DFT results

Task: estimate the LDA result for Fe2PdCo3Ni3 in P31m, no. 157 (remark: doubtful: it includes the strain energy of another functional's geometry).
Answer: energy of mixing from FeCoNi and PdCoNi in the P3m1 structure 2.738 meV/atom

Q: What does PBE give for FePd2Co3Ni3 in P31m (remark: doubtful: it includes the strain energy of another functional's geometry)?
A: The energy of mixing from FeCoNi and PdCoNi in the P3m1 structure is -21.45 meV/atom.